First-principles data

compound & case & theory & remark & result \\
\hline
aqueous cleavage of the Ge-O bond of Ge(GeH3)3-OH (a cluster model of germanium) by HF with H3O⁺ & 3 additional explicit water molecules, 1 M preassociated etchant, associative pathway & PBE0-D3(BJ)/SMD//B3LYP-D4 & this method missed its lab check & complexation free energy at 25 °C (reactant complex minus separated reactants) 1.9 kJ mol⁻¹; G$_{rel}$ of the Ge–F bond-forming, H-transfer transition state TS1 (25 °C, zero at separated reactants) 20.3 kJ mol⁻¹; free energy of the adduct intermediate relative to the isolated reactants at 25 °C 14.6 kJ mol⁻¹; Gibbs free energy of TS2 (Ge–O bond cleavage with H transfer) relative to the separated reactants at 25 °C 14.7 kJ mol⁻¹; ΔG(separated reactants → product complex) at 25 °C -6.0 kJ mol⁻¹ \\
a single Mo adatom at a close-packed step of Ta(110) & - & DFT (PBEsol) & the same calculation in r2SCAN+rVV10 missed its lab check on barriers & energy barrier for adatom hops across the upper terrace 0.569 eV; ledge diffusion barrier, hopping at the foot of the step 0.534 eV; activation energy for hopping down over the step edge, starting at the upper edge 2.111 eV; Ehrlich-Schwoebel (ES) barrier, hopping mechanism, as descent saddle minus terrace saddle 1.355 eV; step-descent barrier by exchange, from the upper step edge 0.355 eV; ES barrier for descent by exchange, E$_{saddle}$(step) − E$_{saddle}$(terrace) -0.401 eV \\